According to DFT-PBE, ordered CdSe<sub>0.5</sub>Te<sub>0.5</sub> (P-4m2) has a volume of 33.0 Å³/atom.

At the PW91 level, Zn<sub>4</sub>Bi<sub>2</sub>S (P4/mmm) shows a theoretical band gap of 0.00 eV.

According to DFT-r2SCAN, ordered Ge<sub>0.75</sub>Si<sub>0.25</sub>O<sub>2</sub> (C2/m) (-1.6% [001] uniaxial strain) has a lattice constant a of 8.761 Å, a lattice constant b of 5.671 Å, a lattice constant c of 4.293 Å, a density of 5.823 g/cm³, a mean distance to the nearest neighbour of 1.821 Å and a shortest distance from Ge to its first shell of neighbours of 1.853 Å.

At the PW91 level, WCo<sub>2</sub>Cu (P3m1) shows a net moment of 0.63 μB/atom.

According to revPBE, WC-type TaC (P-6m2) has an energy of formation of -0.26 eV/atom. As measured, TaC (Fm-3m) has a formation enthalpy of -0.7442 eV/atom (298 K).

According to PET-MAD-S 1.6+D3(BJ) (machine-learned potential), InBNP (P3m1) has a shear modulus (Hill average) of 57.10 GPa, a Young's modulus (Hill average) of 150.7 GPa, an elastic constant C11 of 253.8 GPa, an elastic constant C12 of 74.77 GPa, an elastic constant C13 of 60.80 GPa and an elastic constant C33 of 366.1 GPa.

At the vdW-DF level, KLaSn2O6 (P4/mmm) (remark: doubtful: it includes the strain energy of another functional's geometry) shows an energy of formation of -2.10 eV/atom.

At the GW (G0W0 from PBE) level, ordered In<sub>0.5</sub>Sc<sub>0.5</sub>N (P3m1) (external pressure of 6 GPa) shows a theoretical band gap of 2.30 eV.

At the DFT-PBEsol level, FeSe (Fm-3m) (at 3 GPa) shows a density of states within about 0.2 eV of the Fermi level of 1.723 states/eV per atom, a mean Fermi velocity of 2.681 10⁵ m/s, a spin polarisation near the Fermi level of -71.52 % and a largest spin moment on one atom of 2.606 μB.

According to Stillinger-Weber (force field), ordered Cd<sub>0.5</sub>Hg<sub>0.5</sub>Te (P-4m2) ((100) biaxial strain, ε = -1%) (remark: without LO-TO splitting) has a top optical phonon of 196 cm-1.

According to DFT-r2SCAN, PbZnSe<sub>2</sub> (I4/mcm) has a density of 7.557 g/cm³, a mean distance to the nearest neighbour of 2.687 Å, a lattice constant a of 7.498 Å, a lattice constant c of 6.730 Å and a mean distance from the Se site to its 2 nearest neighbours of 2.502 Å.

At the DFT-PBEsol level, La<sub>4</sub>O<sub>4</sub>SSe (P2/m) ((001) biaxial strain, ε = +2.4%) shows a longest distance from Se to its first shell of neighbours of 3.133 Å and a strain normal to the (001) plane of -2.116 %.

At the DFT-PBEsol level, a two-dimensional (2D) nanosheet of Sc<sub>2</sub>Sn<sub>2</sub>S<sub>5</sub> (using the Sc<sub>2</sub>Ge<sub>2</sub>S<sub>5</sub> cell parameters) shows a work function of 5.90 eV.

At the DFT-PBEsol level, Ta<sub>2</sub>TiC<sub>3</sub> (C2/m) (-3% [100] uniaxial strain) shows a volume of 10.4 Å³/atom.

According to DFT (LDA), SnHfO<sub>4</sub> (F-43m) has a theoretical band gap of 3.81 eV.

According to PBE+U, Cs<sub>2</sub>MnNiF<sub>6</sub> (R3m) has a volume of 17.3 Å³/atom.

According to DFT (LDA), AlB<sub>2</sub>N<sub>3</sub> (P6<sub>3</sub>mc) ((0001) biaxial strain, ε = +1%) (remark: without LO-TO splitting) has a top optical phonon of 1248 cm-1.

At the revPBE level, InGaS<sub>3</sub> (R3c) shows a volume of 21.6 Å³/atom.

At the DFT-r2SCAN level, a two-dimensional (2D) nanosheet of Bi<sub>2</sub>SeTe<sub>2</sub> shows a theoretical smallest direct gap of 1.582 eV.

At the HSE06@PBE level, HgZn<sub>2</sub>S<sub>3</sub> (P3m1) ((0001) biaxial strain, ε = +1%) shows a theoretical band gap of 1.36 eV.

According to MACE-MPA-0 (machine-learned potential), SnGeO<sub>3</sub> (Amm2) has a volume of 13.9 Å³/atom.

According to DFT-r2SCAN, B3P2As (Cm) has a hole mass (harmonic mean over directions) of 0.322 m_e.

According to DFT (LDA), W<sub>3</sub>SnS<sub>5</sub>Se<sub>3</sub> (P3m1) (-1.5% [11-20] uniaxial strain) has a theoretical band gap of 0.00 eV.

At the PET-OMat-S (machine-learned potential) level, Al<sub>4</sub>Cr<sub>3</sub>C<sub>6</sub> (R-3m) shows a shear modulus (Hill average) of 97.29 GPa, a Young's modulus (Hill average) of 247.2 GPa, an elastic constant C11 of 319.6 GPa, an elastic constant C12 of 169.8 GPa, an elastic constant C13 of 91.08 GPa and an elastic constant C33 of 288.9 GPa.